Calculated properties

Task: estimate the r²SCAN result for the (N_i + Si_Hf) complex in monoclinic HfO2 in P2_1/c (charge state +1) (remark: such values missed their lab check, which had only other elements).
Answer: initial-state Hf 4f binding-energy shift from the perfect crystal (one atom 3.1 Å from the defect's centre) 0.57 eV, initial-state Hf 4f binding-energy shift from the perfect crystal (one atom 3.3 Å from the defect's centre) 0.26 eV, initial-state Hf 4f binding-energy shift from the perfect crystal (one atom 3.4 Å from the defect's centre) 0.02 eV, initial-state Hf 4f binding-energy shift from the perfect crystal (one atom 3.5 Å from the defect's centre) 0.14 eV, initial-state Hf 4f binding-energy shift from the perfect crystal (one atom 3.7 Å from the defect's centre) 0.36 eV and initial-state Hf 4f binding-energy shift from the perfect crystal (one atom 3.8 Å from the defect's centre) 0.23 eV

Task: estimate the r²SCAN result for the (O_i + O_i) complex in ordered Hf0.5Zr0.5O2 in Pc (0 charge state, polar o-phase, Hf and Zr ordered on alternate (001) planes, O site with O–Zr = 2.04–2.16 Å (×2) and O–Hf = 2.13 Å (×1)) (remark: such values missed their lab check, which had only other elements; the frozen core may make Hf's shifts 10 to 20% too large).
Answer: initial-state Hf 4f binding-energy shift from the perfect crystal (one atom 2.9 Å from the defect's centre) 0.07 eV and initial-state Hf 4f binding-energy shift from the perfect crystal (one atom 3.4 Å from the defect's centre) 0.06 eV